Calculations on a V_O–2H complex near the Al₂O₃/cation-terminated In₀.₅Ga₀.₅As(001) interface (0.1 Å beneath interface 1 in In₀.₅Ga₀.₅As, upper cation-terminated (001) In₀.₅Ga₀.₅As–Al₂O₃ interface) with DFT-r2SCAN (remark: one site in one model; a metastable level in HSE06; the passivant doesn't stay bonded at the defect; the same calculation in HSE06 missed its lab check) yield a transition level above valence band of In0.5Ga0.5As (+4/+3) of 0.02 eV.